Compound; Space group; Functional; Result
Cu2HgSnSe4; No. 31; r2SCAN+rVV10; "Vzz at the Hg nucleus -2.79 ×10²¹ V/m²; EFG asymmetry parameter η at the Hg site 0.47"
RbLaHgCl6; No. 163; r2SCAN+rVV10; "Vzz at the Hg nucleus -1.59 ×10²¹ V/m²; EFG asymmetry parameter η at the Hg site 0.00; abs(CQ) for Hg 14.9 MHz; highest zero-field quadrupole resonance frequency of the Hg nuclei 7.45 MHz"
Ni2RhPt5; Pbam; DFT-r2SCAN; "Vzz at the Ni nucleus 2.43 ×10²¹ V/m²; abs(CQ) for Ni 9.52 MHz; highest zero-field quadrupole resonance frequency of the Ni nuclei 5.29 MHz; EFG asymmetry parameter η at the Rh site 0.00"
SrOs2O8; No. 12; r2SCAN+rVV10; "Vzz at the Os nucleus 10.3 ×10²¹ V/m²; EFG asymmetry parameter η at the Os site 0.10"
SrAuZn2Sn; No. 107; DFT-r2SCAN; "Vzz at the Au nucleus -3.78 ×10²¹ V/m²; EFG asymmetry parameter η at the Au site 0.00"
KNa3Au2Bi2; Pm; r2SCAN+rVV10; "Vzz at the Au nucleus -36.3 ×10²¹ V/m²; EFG asymmetry parameter η at the Au site 0.60"
Sr2RhIrO6; No. 12; DFT-r2SCAN; "Vzz at the Ir nucleus 2.63 ×10²¹ V/m²; EFG asymmetry parameter η at the Ir site 0.99; abs(CQ) for Ir 52.0 MHz; highest zero-field quadrupole resonance frequency of the Ir nuclei 29.9 MHz"
TiPd2Pt; P4/mmm; DFT-r2SCAN; "Vzz at the Pt nucleus -14.5 ×10²¹ V/m²; EFG asymmetry parameter η at the Pt site 0.00"
MgPd6Au2; P42/mnm; DFT-r2SCAN; "Vzz at the Au nucleus -6.53 ×10²¹ V/m²; EFG asymmetry parameter η at the Au site 0.22"
Pd3PtSn; Pnma; DFT-r2SCAN; "Vzz at the Pt nucleus -4.64 ×10²¹ V/m²; EFG asymmetry parameter η at the Pt site 0.55"
ordered Rb2AuAs0.5P0.5; No. 38; r2SCAN+rVV10; "Vzz at the Au nucleus -55.3 ×10²¹ V/m²; EFG asymmetry parameter η at the Au site 0.04; abs(CQ) for Au 732 MHz; highest zero-field quadrupole resonance frequency of the Au nuclei 366 MHz"
Sc8IrCu2; No. 12; DFT-r2SCAN; "Vzz at the Ir nucleus -11.7 ×10²¹ V/m²; EFG asymmetry parameter η at the Ir site 0.90; abs(CQ) for Ir 230 MHz; highest zero-field quadrupole resonance frequency of the Ir nuclei 130 MHz"
Ba2RhPt3Ga4; P-4m2; DFT-r2SCAN; Vzz at the Rh nucleus 2.69 ×10²¹ V/m²
Ba2PtAuN; No. 123; r2SCAN+rVV10; "Vzz at the Au nucleus -7.48 ×10²¹ V/m²; EFG asymmetry parameter η at the Au site 0.00"
Y2RuIrZn; Imm2; DFT-r2SCAN; "Vzz at the Ir nucleus -27.6 ×10²¹ V/m²; EFG asymmetry parameter η at the Ir site 0.54; abs(CQ) for Ir 546 MHz; highest zero-field quadrupole resonance frequency of the Ir nuclei 286 MHz"
Ba2SrCaPt; No. 123; DFT-r2SCAN; "Vzz at the Pt nucleus -6.56 ×10²¹ V/m²; EFG asymmetry parameter η at the Pt site 0.00"